DFT results

We ran DFT-LDA on rhombohedral Ge2Si5C5Sn2 (space group R3m, no. 160) and found that its density of states within about 0.4 eV of the Fermi level is 0.128 states/eV per atom.
We ran HSE06 hybrid DFT on V_Ru^{0} in tetragonal Nb2MoRu (space group P4/mmm, no. 123) (32 atoms/cell) and found that its density of states within about 0.4 eV of the Fermi level is 0.344 states/eV per atom.
We ran r2SCAN meta-GGA on Sb_Te (site 3 of 3) in monoclinic HfSnS2Te2 (space group Cm, no. 8) (substituted fraction x = 1/12) (remark: doubtful: the average over energy may be far from the value at the Fermi level itself, and can even change the other way) and found that its density of states within about 0.4 eV of the Fermi level is 0.221 states/eV per atom.
We ran r2SCAN+rVV10 on Al_Sn^{0} in orthorhombic Sr3Al2SnGe (space group Imm2, no. 44) (35 atoms/cell) and found that its density of states within about 0.4 eV of the Fermi level is 0.288 states/eV per atom.
We ran DFT-LDA on Fe_Co (site 2 of 2) in orthorhombic RhCo2Ni3Al6 (space group Amm2, no. 38) (substituted fraction x = 1/4) and found that its density of states within about 0.4 eV of the Fermi level is 0.482 states/eV per atom.
We ran HSE06 hybrid DFT on tetragonal TiVMoCo (space group P4mm, no. 99) and found that its density of states within about 0.4 eV of the Fermi level is 0.503 states/eV per atom.
When V_Ta^{0} in rhombohedral Be17Ta2 (space group R-3m, no. 166) (38 atoms/cell) is calculated with DFT (PBEsol), the density of states within about 0.4 eV of the Fermi level is 0.180 states/eV per atom.
When K_Y in ThSi2-type yttrium disilicide (space group I4_1/amd, no. 141) (10% K doping) is calculated with DFT (PBEsol), the density of states within about 0.4 eV of the Fermi level is 0.416 states/eV per atom.
We ran DFT (PBEsol) on Y_i^{0} in cubic YGa3 (space group Pm-3m, no. 221) (32 atoms/cell) and found that its density of states within about 0.4 eV of the Fermi level is 0.399 states/eV per atom.
When B_i^{0} in tetragonal Mg12PdIn3 (space group P4/mmm, no. 123) (32 atoms/cell) is calculated with vdW-DF-C09, the density of states within about 0.4 eV of the Fermi level is 0.406 states/eV per atom.
We ran vdW-DF2 on Co_Al^{0} (site 1 of 2) in orthorhombic IrCo5Al2 (space group Amm2, no. 38) (32 atoms/cell) and found that its density of states within about 0.4 eV of the Fermi level is 1.323 states/eV per atom, its spin polarisation near the Fermi level is -50.11 %, its net spin moment of the cell is 29.49 μB and its largest spin moment on one atom is 1.446 μB.
We ran DFT (PBEsol) on monoclinic ordered Hf0.25Zr1.75S (space group C2/m, no. 12) (near pair) and found that its density of states within about 0.4 eV of the Fermi level is 0.579 states/eV per atom and its interaction energy of the pair (negative for attraction) is 0.006 eV.